Experimentally, Co (P63/mmc) has a work function of 4.97 eV (photoelectric). When the (111) surface of Co (space group Fd-3m) (13.2 Å film) is calculated with r²SCAN+rVV10, the work function φ is 5.1 eV.